First-principles data

Task: estimate the scalar-relativistic Hartree-Fock result for a free pair of neutral chromium and ruthenium atoms (lowest-energy state found, zero impact parameter, as a function of c.m. collision energy) (remark: not checked against measurements).
Answer: turning-point distance for a collision energy of 3 eV 1.933 Å, turning-point distance for a collision energy of 10 eV 1.545 Å, turning-point distance for a collision energy of 30 eV 1.262 Å, turning-point distance for a collision energy of 100 eV 1.011 Å, turning-point distance for a collision energy of 300 eV 0.800 Å and turning-point distance for a collision energy of 1000 eV 0.596 Å

Q: What does scalar-relativistic LDA give for an isolated pair of neutral Hf and Ir atoms (lowest electronic state found, head-on collision, by centre-of-mass energy) (remark: not checked against measurements)?
A: The turning-point distance for a collision energy of 300 eV is 0.978 Å, the turning-point distance for a collision energy of 1000 eV is 0.758 Å and the turning-point distance for a collision energy of 3000 eV is 0.578 Å.

Task: estimate the scalar-relativistic LDA result for a free pair of neutral carbon and yttrium atoms (lowest-energy state found, zero impact parameter, as a function of c.m. collision energy) (remark: not checked against measurements).
Answer: turning-point distance for a collision energy of 1000 eV 0.3945 Å and turning-point distance for a collision energy of 3000 eV 0.2482 Å

Q: What does scalar-relativistic ωB97M-V give for an isolated pair of neutral F and Ar atoms (lowest electronic state found, head-on collision, by centre-of-mass energy) (remark: not checked against measurements)?
A: The turning-point distance for a collision energy of 1 eV is 1.813 Å, the turning-point distance for a collision energy of 3 eV is 1.574 Å, the turning-point distance for a collision energy of 10 eV is 1.270 Å, the turning-point distance for a collision energy of 30 eV is 1.002 Å, the turning-point distance for a collision energy of 100 eV is 0.765 Å and the turning-point distance for a collision energy of 300 eV is 0.572 Å.